First-principles data

Compound  Symmetry  Case  Theory  Surface energy [J/m2]
Ti2NbMo3  Amm2  (010) surface, 6.5 Å film  PET-OMat-S (machine-learned potential)  2.26
VAu$_3$  P4/nmm  (1 1 0) face, film 8.8 angstroms in thickness  PET-OMat-S (machine-learned potential)  1.07